[DD-r²SCAN] ordered Hf0.5Zr0.5O2 (Pc), complex formed by lanthanum substituting for hafnium and nitrogen substituting for oxygen, ordered phase of the alloy, minimum-energy defect configuration at each q (remark: not checked against measurements): P_min (q = 0), lowest principal value of the elastic dipole tensor P_ij (P > 0 for expansion) = 14.2 eV, P_2 (q = 0), elastic dipole tensor eigenvalue with P_1 ≤ P_2 ≤ P_3 (positive for expansion) = 17.0 eV, P_1 in the 0 charge state (elastic dipole principal values ordered P_1 ≥ P_2 ≥ P_3, positive for dilatation of the crystal) = 30.1 eV
[r²SCAN] diamond-cubic Ge (Fd-3m), Ir on Ge's site, in its lowest form at each charge (remark: the spin is unsure): lowest eigenvalue of the elastic dipole tensor in charge state -1, with the Fermi level at the VBM (positive for lattice expansion) = -6.3 eV, intermediate principal double-force moment of the defect (elastic dipole, positive = expansive), charge -1, Fermi level at the top of the valence band = -5.0 eV, elastic dipole tensor, max. principal value (q = -1, E_F at VBM, > 0 for expansion) = 8.1 eV
[HSE] monoclinic Ga2O3, complex formed by calcium substituting for gallium and a gallium self-interstitial, most favourable atomic arrangement for each defect charge (remark: not checked against measurements): lowest eigenvalue of the elastic dipole tensor in charge state +2, with the Fermi level at the VBM (positive for lattice expansion) = 15.1 eV, intermediate principal double-force moment of the defect (elastic dipole, positive = expansive), charge +2, Fermi level at the top of the valence band = 18.1 eV, elastic dipole tensor, max. principal value (q = +2, E_F at VBM, > 0 for expansion) = 32.5 eV
[HSE] monoclinic HfO2 (P21/c), complex formed by niobium substituting for hafnium and tin substituting for hafnium, most favourable atomic arrangement for each defect charge (remark: the supercell may bias an open shell's anisotropy; not checked against measurements): lowest eigenvalue of the elastic dipole tensor in charge state -2, with the Fermi level at the VBM (positive for lattice expansion) = 10.9 eV, intermediate principal double-force moment of the defect (elastic dipole, positive = expansive), charge -2, Fermi level at the top of the valence band = 14.4 eV, elastic dipole tensor, max. principal value (q = -2, E_F at VBM, > 0 for expansion) = 23.6 eV
[r²SCAN] alpha-quartz SiO2, complex formed by a vacant oxygen site and a vacant silicon site, most favourable atomic arrangement for each defect charge (remark: the supercell may bias an open shell's anisotropy; depends on the cell's size; not checked against measurements): lowest eigenvalue of the elastic dipole tensor in charge state -1, with the Fermi level at the VBM (positive for lattice expansion) = -26.3 eV, intermediate principal double-force moment of the defect (elastic dipole, positive = expansive), charge -1, Fermi level at the top of the valence band = 3.8 eV, elastic dipole tensor, max. principal value (q = -1, E_F at VBM, > 0 for expansion) = 11.2 eV
[HSE] wurtzite ZnO (P63mc), Na on Zn's site next to S on O's site, in its lowest form at each charge (remark: the pair may not be bound; not checked against measurements): lowest eigenvalue of the elastic dipole tensor in charge state -1, with the Fermi level at the VBM (positive for lattice expansion) = 12.6 eV, intermediate principal double-force moment of the defect (elastic dipole, positive = expansive), charge -1, Fermi level at the top of the valence band = 15.0 eV, elastic dipole tensor, max. principal value (q = -1, E_F at VBM, > 0 for expansion) = 15.0 eV
[r²SCAN] zircon-type HfSiO4, complex formed by nitrogen substituting for oxygen and a silicon-on-hafnium antisite defect, most favourable atomic arrangement for each defect charge (remark: not checked against measurements): lowest eigenvalue of the elastic dipole tensor in charge state +1, with the Fermi level at the VBM (positive for lattice expansion) = -20.0 eV, intermediate principal double-force moment of the defect (elastic dipole, positive = expansive), charge +1, Fermi level at the top of the valence band = -15.5 eV, elastic dipole tensor, max. principal value (q = +1, E_F at VBM, > 0 for expansion) = -0.8 eV
[DD-r²SCAN] diamond cubic Si, complex formed by arsenic at a substitutional site and sulfur at a substitutional site, most favourable atomic arrangement for each defect charge: P_min (q = 0), lowest principal value of the elastic dipole tensor P_ij (P > 0 for expansion) = -2.6 eV, P_2 (q = 0), elastic dipole tensor eigenvalue with P_1 ≤ P_2 ≤ P_3 (positive for expansion) = -2.6 eV, P_1 in the 0 charge state (elastic dipole principal values ordered P_1 ≥ P_2 ≥ P_3, positive for dilatation of the crystal) = 9.4 eV
[r²SCAN] alpha-quartz GeO2 (P3121), complex formed by hafnium substituting for germanium and a vacant oxygen site, most favourable atomic arrangement for each defect charge (remark: not checked against measurements): lowest eigenvalue of the elastic dipole tensor in charge state +2, with the Fermi level at the VBM (positive for lattice expansion) = -3.1 eV, intermediate principal double-force moment of the defect (elastic dipole, positive = expansive), charge +2, Fermi level at the top of the valence band = 0.7 eV, elastic dipole tensor, max. principal value (q = +2, E_F at VBM, > 0 for expansion) = 10.8 eV
[DD-r²SCAN] beta-Si3N4 (P63/m), complex formed by boron substituting for silicon and magnesium substituting for silicon, most favourable atomic arrangement for each defect charge (remark: the supercell may bias an open shell's anisotropy; not checked against measurements): P_min (q = 0), lowest principal value of the elastic dipole tensor P_ij (P > 0 for expansion) = -11.1 eV, P_2 (q = 0), elastic dipole tensor eigenvalue with P_1 ≤ P_2 ≤ P_3 (positive for expansion) = 12.1 eV, P_1 in the 0 charge state (elastic dipole principal values ordered P_1 ≥ P_2 ≥ P_3, positive for dilatation of the crystal) = 20.5 eV
[DD-r²SCAN] ZB GaAs, complex formed by selenium substituting for arsenic and an interstitial hydrogen atom, most favourable atomic arrangement for each defect charge (remark: the pair may not be bound): lowest eigenvalue of the elastic dipole tensor in charge state +2, with the Fermi level at the VBM (positive for lattice expansion) = 6.9 eV, intermediate principal double-force moment of the defect (elastic dipole, positive = expansive), charge +2, Fermi level at the top of the valence band = 7.5 eV, elastic dipole tensor, max. principal value (q = +2, E_F at VBM, > 0 for expansion) = 11.2 eV
[DD-r²SCAN] 4H-SiC (P63mc), complex formed by chlorine substituting for carbon and nitrogen substituting for carbon, most favourable atomic arrangement for each defect charge (remark: not checked against measurements): lowest eigenvalue of the elastic dipole tensor in charge state +1, with the Fermi level at the VBM (positive for lattice expansion) = 6.4 eV, intermediate principal double-force moment of the defect (elastic dipole, positive = expansive), charge +1, Fermi level at the top of the valence band = 14.5 eV, elastic dipole tensor, max. principal value (q = +1, E_F at VBM, > 0 for expansion) = 33.7 eV
[HSE] rhombohedral LaAlO3 (R-3c), Si on Al's site next to a vacancy of La, in its lowest form at each charge (remark: rough, as the host's stress is far from linear; not checked against measurements): lowest eigenvalue of the elastic dipole tensor in charge state -2, with the Fermi level at the VBM (positive for lattice expansion) = -10.9 eV, intermediate principal double-force moment of the defect (elastic dipole, positive = expansive), charge -2, Fermi level at the top of the valence band = -10.9 eV, elastic dipole tensor, max. principal value (q = -2, E_F at VBM, > 0 for expansion) = -3.1 eV
[HSE] BN (F-43m), Be on B's site next to interstitial H, in its lowest form at each charge (remark: the pair may not be bound; not checked against measurements): lowest eigenvalue of the elastic dipole tensor in charge state -2, with the Fermi level at the VBM (positive for lattice expansion) = 15.6 eV, intermediate principal double-force moment of the defect (elastic dipole, positive = expansive), charge -2, Fermi level at the top of the valence band = 18.9 eV, elastic dipole tensor, max. principal value (q = -2, E_F at VBM, > 0 for expansion) = 24.7 eV
[HSE] monoclinic ZrO2 (P21/c), N on O's site next to Y on Zr's site, in its lowest form at each charge (remark: the supercell may bias an open shell's anisotropy; not checked against measurements): lowest eigenvalue of the elastic dipole tensor in charge state +3, with the Fermi level at the VBM (positive for lattice expansion) = 10.6 eV, intermediate principal double-force moment of the defect (elastic dipole, positive = expansive), charge +3, Fermi level at the top of the valence band = 12.4 eV, elastic dipole tensor, max. principal value (q = +3, E_F at VBM, > 0 for expansion) = 22.6 eV
[r²SCAN] zinc-blende InP (F-43m), complex formed by carbon substituting for phosphorus and oxygen substituting for phosphorus, most favourable atomic arrangement for each defect charge: P_min (q = 0), lowest principal value of the elastic dipole tensor P_ij (P > 0 for expansion) = -17.2 eV, P_2 (q = 0), elastic dipole tensor eigenvalue with P_1 ≤ P_2 ≤ P_3 (positive for expansion) = -16.9 eV, P_1 in the 0 charge state (elastic dipole principal values ordered P_1 ≥ P_2 ≥ P_3, positive for dilatation of the crystal) = -9.4 eV
[DD-r²SCAN] c-In2O3, complex formed by zinc substituting for indium and a vacant indium site, most favourable atomic arrangement for each defect charge (remark: the supercell may bias an open shell's anisotropy; not checked against measurements): lowest eigenvalue of the elastic dipole tensor in charge state -1, with the Fermi level at the VBM (positive for lattice expansion) = -8.0 eV, intermediate principal double-force moment of the defect (elastic dipole, positive = expansive), charge -1, Fermi level at the top of the valence band = 0.2 eV, elastic dipole tensor, max. principal value (q = -1, E_F at VBM, > 0 for expansion) = 2.4 eV
[DD-r²SCAN] wurtzite GaN (P63mc), complex formed by calcium substituting for gallium and sulfur substituting for nitrogen, most favourable atomic arrangement for each defect charge (remark: not checked against measurements): P_min (q = 0), lowest principal value of the elastic dipole tensor P_ij (P > 0 for expansion) = 21.4 eV, P_2 (q = 0), elastic dipole tensor eigenvalue with P_1 ≤ P_2 ≤ P_3 (positive for expansion) = 32.7 eV, P_1 in the 0 charge state (elastic dipole principal values ordered P_1 ≥ P_2 ≥ P_3, positive for dilatation of the crystal) = 32.7 eV
[r²SCAN] zinc-blende GaP, complex formed by cadmium substituting for gallium and magnesium substituting for gallium, most favourable atomic arrangement for each defect charge (remark: not checked against measurements): lowest eigenvalue of the elastic dipole tensor in charge state -1, with the Fermi level at the VBM (positive for lattice expansion) = 3.4 eV, intermediate principal double-force moment of the defect (elastic dipole, positive = expansive), charge -1, Fermi level at the top of the valence band = 11.1 eV, elastic dipole tensor, max. principal value (q = -1, E_F at VBM, > 0 for expansion) = 11.8 eV
[HSE] cubic Y2O3, complex formed by hafnium substituting for yttrium and a vacant oxygen site, most favourable atomic arrangement for each defect charge (remark: not checked against measurements): lowest eigenvalue of the elastic dipole tensor in charge state -1, with the Fermi level at the VBM (positive for lattice expansion) = -3.5 eV, intermediate principal double-force moment of the defect (elastic dipole, positive = expansive), charge -1, Fermi level at the top of the valence band = 0.9 eV, elastic dipole tensor, max. principal value (q = -1, E_F at VBM, > 0 for expansion) = 2.8 eV
[HSE] bromellite (BeO), complex formed by fluorine substituting for oxygen and a vacant beryllium site, most favourable atomic arrangement for each defect charge (remark: not checked against measurements): lowest eigenvalue of the elastic dipole tensor in charge state -1, with the Fermi level at the VBM (positive for lattice expansion) = 0.9 eV, intermediate principal double-force moment of the defect (elastic dipole, positive = expansive), charge -1, Fermi level at the top of the valence band = 7.0 eV, elastic dipole tensor, max. principal value (q = -1, E_F at VBM, > 0 for expansion) = 7.7 eV
[DD-r²SCAN] ZrSiO4 (I41/amd), complex formed by lanthanum substituting for zirconium and an interstitial hydrogen atom, most favourable atomic arrangement for each defect charge (remark: the pair may not be bound; not checked against measurements): lowest eigenvalue of the elastic dipole tensor in charge state -2, with the Fermi level at the VBM (positive for lattice expansion) = 27.6 eV, intermediate principal double-force moment of the defect (elastic dipole, positive = expansive), charge -2, Fermi level at the top of the valence band = 30.3 eV, elastic dipole tensor, max. principal value (q = -2, E_F at VBM, > 0 for expansion) = 34.8 eV
[DD-r²SCAN] alpha-Al2O3 (R-3c), rhenium substituting for aluminum, most favourable atomic arrangement for each defect charge (remark: the supercell may bias an open shell's anisotropy; not checked against measurements): lowest eigenvalue of the elastic dipole tensor in charge state +1, with the Fermi level at the VBM (positive for lattice expansion) = 11.4 eV, intermediate principal double-force moment of the defect (elastic dipole, positive = expansive), charge +1, Fermi level at the top of the valence band = 11.4 eV, elastic dipole tensor, max. principal value (q = +1, E_F at VBM, > 0 for expansion) = 18.3 eV
[DD-r²SCAN] hexagonal La2O3 (P-3m1), Al on La's site next to Si on La's site, in its lowest form at each charge (remark: depends on the cell's size; not checked against measurements): lowest eigenvalue of the elastic dipole tensor in charge state -1, with the Fermi level at the VBM (positive for lattice expansion) = -9.2 eV, intermediate principal double-force moment of the defect (elastic dipole, positive = expansive), charge -1, Fermi level at the top of the valence band = -1.7 eV, elastic dipole tensor, max. principal value (q = -1, E_F at VBM, > 0 for expansion) = 5.5 eV